DFT results

compound & space group & theory & result \\
\hline
orthorhombic Sc$_3$BiSb$_2$ & Immm & r2SCAN+rVV10 & worst-axis ρ$_{0λ}$ 50.2 ×10⁻¹⁶ Ω m² \\
trigonal La$_2$Rh$_3$PdSn$_2$ & P3m1 & r2SCAN meta-GGA & average partial charge on lanthanum by Bader partitioning 1.52 e; average partial charge on rhodium by Bader partitioning -0.90 e; average partial charge on palladium by Bader partitioning -0.76 e; average partial charge on tin by Bader partitioning 0.21 e \\
hexagonal Mg$_3$IrSn$_3$ & P6$_3$/mmc & r2SCAN meta-GGA & bare plasma frequency ω$_{pl}$ 3.68 eV; r.m.s. Fermi speed 6.92 ×10⁵ m/s; figure of merit ρ$_{0λ}$ 26.8 ×10⁻¹⁶ Ω m²; lowest Drude plasma frequency 3.09 eV; highest plasma frequency ω$_p$ in any direction 4.64 eV; electrical resistivity times electron mean free path (ρ·λ) for transport along the best axis 18.1 ×10⁻¹⁶ Ω m² \\
monoclinic Lu$_{15}$ZrO$_{24}$ & C2 & r2SCAN meta-GGA & mean atomic volume 14 Å³ per atom \\
Au8Zn2Ge & Cm & r2SCAN meta-GGA & average partial charge on gold by Bader partitioning -0.23 e; average partial charge on zinc by Bader partitioning 0.67 e; average partial charge on germanium by Bader partitioning 0.49 e \\
orthorhombic LiCo$_5$Al$_6$ & Cmmm & r2SCAN meta-GGA & wavelength of the dip in reflectivity 390 nm; dip reflectivity R$_{dip}$ 31 % \\
monoclinic Pd$_2$Au$_3$Bi$_4$ & C2/m & r2SCAN meta-GGA & N(E$_F$) with SOC 0.42 per eV per atom \\
Pd3B & Pnma & r2SCAN meta-GGA & reflectivity (450 nm) 53 %; reflectivity (550 nm) 58 %; reflectivity (633 nm) 62 %; reflectivity (650 nm) 63 % \\